1. m-hafnium oxide, Al–Ta defect pair (Al_Hf–Ta_Hf), charge +1, spin 1/2, about C1 symmetry, nucleus: Hf with 7 O at 2.03 to 2.28 Å, 2.28 Å from the atom with the most spin: r²SCAN on HSE06 geometries (remark: a lower, rearranged state exists; the isotropic part lacks core polarization) isotropic hyperfine coupling constant of ¹⁷⁷Hf -14.7 MHz, ¹⁷⁷Hf dipolar HFC A_dip (A∥ = A_iso + 2A_dip) -0.72 MHz